First-principles data

| formula | space group | system | functional | remark | result |
|---|---|---|---|---|---|
| CaW2O6 | C2/m, No. 12 | at a temperature of 600 K | r²SCAN+U | - | median v_g of heat-carrying phonons along the direction of lowest κ 1.5 km s⁻¹; median τ of heat-carrying phonons along the direction of lowest κ 5.9 ps |
| KCdCl3 | Pnma, No. 62 | at a temperature of 300 K | r²SCAN+rVV10 | - | median group velocity of heat-carrying phonons along the direction of highest thermal conductivity 1.3 km s⁻¹; median lifetime of the phonons responsible for heat conduction along the easiest heat-flow direction 3.4 ps |
| WSeS | P-3m1, No. 164 | at a temperature of 600 K | r²SCAN+rVV10 | - | median v_g of heat-carrying phonons along the direction of lowest κ 1.3 km s⁻¹; median τ of heat-carrying phonons along the direction of lowest κ 93 ps |
| As2Se2S | C2/m, No. 12 | at a temperature of 300 K | r²SCAN+rVV10 | - | median group velocity of heat-carrying phonons along the direction of highest thermal conductivity 1.6 km s⁻¹; median lifetime of the phonons responsible for heat conduction along the easiest heat-flow direction 3.6 ps |
| BaAl2Se4 | Cccm, No. 66 | at a temperature of 300 K | r²SCAN+rVV10 | - | median group velocity of heat-carrying phonons along the direction of highest thermal conductivity 1.5 km s⁻¹; median lifetime of the phonons responsible for heat conduction along the easiest heat-flow direction 9.4 ps |
| Bi2Te2S | R3m | at 300 K | r²SCAN+rVV10 | - | median v_g of heat-carrying phonons along the direction of lowest κ 1.1 km s⁻¹; median τ of heat-carrying phonons along the direction of lowest κ 79 ps |
| BaAu2SnS4 | I222, No. 23 | at a temperature of 600 K | r²SCAN+rVV10 | - | median v_g of heat-carrying phonons along the direction of lowest κ 0.96 km s⁻¹; median τ of heat-carrying phonons along the direction of lowest κ 5.3 ps |
| CaYbH2Cl2 | P4mm, No. 99 | at a temperature of 600 K | r2SCAN meta-GGA | - | median group velocity of heat-carrying phonons along the direction of highest thermal conductivity 1.6 km s⁻¹; median lifetime of the phonons responsible for heat conduction along the easiest heat-flow direction 2.6 ps |
| Zn2In2S5 | P63mc, No. 186 | at a temperature of 300 K | r²SCAN+rVV10 | - | median group velocity of heat-carrying phonons along the direction of highest thermal conductivity 1.8 km s⁻¹; median lifetime of the phonons responsible for heat conduction along the easiest heat-flow direction 11 ps |
| GdUH2I4 | P-6m2, No. 187 | at a temperature of 300 K | r²SCAN+rVV10 | - | median group velocity of heat-carrying phonons along the direction of highest thermal conductivity 1.5 km s⁻¹; median lifetime of the phonons responsible for heat conduction along the easiest heat-flow direction 21 ps |
| ScZr3Sb2 | I4mm, No. 107 | at a temperature of 600 K | r2SCAN meta-GGA | - | median group velocity of heat-carrying phonons along the direction of highest thermal conductivity 1.8 km s⁻¹; median lifetime of the phonons responsible for heat conduction along the easiest heat-flow direction 4.3 ps |
| Nd2TiO5 | Pnma, No. 62 | at a temperature of 300 K | r2SCAN meta-GGA | - | median group velocity of heat-carrying phonons along the direction of highest thermal conductivity 2.6 km s⁻¹; median lifetime of the phonons responsible for heat conduction along the easiest heat-flow direction 14 ps |
| CaB2S4 | Cccm, No. 66 | at a temperature of 600 K | r2SCAN meta-GGA | - | median v_g of heat-carrying phonons along the direction of lowest κ 2.4 km s⁻¹; median τ of heat-carrying phonons along the direction of lowest κ 3.9 ps |
| InTe | R-3m | at 300 K | r²SCAN+rVV10 | - | median v_g of heat-carrying phonons along the direction of lowest κ 0.77 km s⁻¹; median τ of heat-carrying phonons along the direction of lowest κ 64 ps |
| RuOCl2 | Immm, No. 71 | at a temperature of 300 K | r²SCAN+rVV10 | These force constants put the top of the spectrum at 860 cm⁻¹, where frozen waves give 912, so the fit is doubtful | median v_g of heat-carrying phonons along the direction of lowest κ 1.3 km s⁻¹; median τ of heat-carrying phonons along the direction of lowest κ 46 ps |
| TlCoUS3 | Cmcm | at 300 K | r2SCAN meta-GGA | - | median v_g of heat-carrying phonons along the direction of lowest κ 0.90 km s⁻¹; median τ of heat-carrying phonons along the direction of lowest κ 26 ps |